At the DFT-r2SCAN level, Co on Zn's site at the intrinsic stacking fault on (111) in ZnTe (F-43m) (charge 0) shows a cobalt Bader net charge at the nearest site to the fault plane of 0.61 e, a nearest-neighbour distance of Co at the site closest to the fault plane of 2.606 angstrom, a Bader charge of Co far from the fault of 0.60 e, a Co nearest-neighbour distance far from the fault plane of 2.604 angstrom and a defect relaxation volume away from the fault, in the bulk-like region of -3.7 Å3.
At the DFT-r2SCAN level, Co migration by the vacancy mechanism in TaSi2 (P6222) (on Ta's site, paired with a vacancy of Ta) shows a Q$_{B}$(Co, TS) from Bader charge analysis of -0.20 e, a m_Co at the TS of 0.0 Bohr magnetons, a transition-state relaxation volume of -2.5 Å3, a closest Co-Si contact in the saddle-point configuration of 2.42 angstrom and a closest Co-Ta contact in the saddle-point configuration of 2.95 angstrom.
According to r2SCAN on r2SCAN+rVV10 geometries, a surface Co atom (bonded to 9 Co, and to 3 C of the adsorbate; 0.3 Å above the adsorbate-free surface's top heavy atom) beside intact adsorbed hexafluorobutadiene on clean Co(0001) (coverage 1.19 × 10¹⁴ cm⁻²) has a Co Bader charge (ground state) of 0.10 e, a Bader charge on Co in the core-hole state, including the charge of the hole of 0.02 e, a ground-state spin moment localized on Co of 1.24 Bohr magnetons and a Co local magnetic moment (spin part, with core hole) of 0.19 Bohr magnetons.
According to r2SCAN on r2SCAN+rVV10 geometries, a surface Co atom (bonded to 7 Si, and to Hf of the adsorbate; 0.6 Å below the adsorbate-free surface's top heavy atom; one of 3 alike) beside intact adsorbed Hf(NEtMe)4 on pristine CoSi$_{2}$(111) terminated by a complete Si–Co–Si triple layer (coverage 0.91 × 10¹⁴ cm⁻²) has a Co Bader charge (ground state) of -1.14 e and a Bader charge on Co in the core-hole state, including the charge of the hole of -0.85 e.
At the DFT-r2SCAN level, an extra Co atom in amorphous CaMgSi2O6 (charge 0, mean over cells) (remark: a learned potential made the glass; an electronic state is unsure) shows a Bader charge on the cobalt (Co) atom at the migration transition state of 0.32 e, a saddle-point net spin moment for migration of 1 Bohr magnetons, a nearest-neighbor distance of Co at the transition state of migration of 1.91 angstrom and a deformation energy of the glass at the diffusion transition state of 1.25 eV.
According to DFT-r2SCAN, Co solute atom at an Cd lattice site, coherent TB on (111), in cadmium telluride (F$\bar{4}$3m) (rotation-type twin, total supercell charge 0) has a cobalt Bader net charge at the nearest site to the fault plane of 0.64 e, a nearest-neighbour distance of Co at the site closest to the fault plane of 2.636 angstrom, a Bader charge of Co far from the fault of 0.64 e, a Co nearest-neighbour distance far from the fault plane of 2.634 angstrom and a defect relaxation volume away from the fault, in the bulk-like region of -19.1 Å3.
According to DFT-r2SCAN, an interstitial Co in fluorinated silica glass (SiOF) containing 7% F (charge state 0, averaged over the lowest-energy site in each cell) (remark: the glass is a bond-switching model) has a net atomic charge of Co from Bader analysis of 0.81 e and a net spin moment of 2.3 Bohr magnetons.
According to DFT-r2SCAN, Co migration by the vacancy mechanism in NbN (P-6m2) (on Nb's site, paired with a vacancy of Nb) has a net atomic charge of Co from Bader analysis, lowest-energy state of 0.77 e, a magnetic moment of the cobalt atom in the minimum-energy configuration of 1.40 Bohr magnetons, a relaxation volume in the lowest-energy state of -5.4 Å3 and a minimum Co-N distance in the ground state of 1.87 angstrom.
According to r2SCAN+rVV10, one Co atom on a substrate-free 1T-ZrS$_{2}$ single layer with an isolated S vacancy in the upper atomic plane of S (adsorbed from below) has a net atomic charge of Co from Bader analysis of -0.01 e, a distance of closest approach between Co and S atoms of 2.14 angstrom and a distance of closest approach between Co and Zr atoms of 2.66 angstrom.
According to DFT-r2SCAN, diffusion of interstitial cobalt in titanium disilicide (Fddd) (c > b > a) has a net atomic charge of Co from Bader analysis, lowest-energy state of -2.12 e, a magnetic moment of the cobalt atom in the minimum-energy configuration of 0.0 Bohr magnetons, a relaxation volume in the lowest-energy state of 15.9 Å3, a minimum Co-Si distance in the ground state of 2.05 angstrom and a minimum Co-Ti distance in the ground state of 2.52 angstrom.
According to r2SCAN+rVV10, Co adatom on porous free-standing graphene lacking one six-atom ring, the 6 dangling-bond edge atoms each capped by one F (where the adatom comes to rest) has a net atomic charge of Co from Bader analysis of 0.68 e, a Hirshfeld atomic spin moment, Co of 1.30 Bohr magnetons, a net spin moment of 1 Bohr magnetons and a distance of closest approach between Co and C atoms of 1.81 angstrom.
At the DFT-r2SCAN level, Co substituting for Ni at the (110) antiphase boundary in nickel monoaluminide (Pm$\bar{3}$m) (1/2[1$\bar{1}$1] translation, with the structure then moved off ideal parallel to the fault plane) shows a cobalt Bader net charge at the nearest site to the fault plane of -1.89 e, a nearest-neighbour distance of Co at the site closest to the fault plane of 2.47 angstrom, a Bader charge of Co far from the fault of -1.97 e, a Co nearest-neighbour distance far from the fault plane of 2.48 angstrom and a defect relaxation volume away from the fault, in the bulk-like region of 0.2 Å3.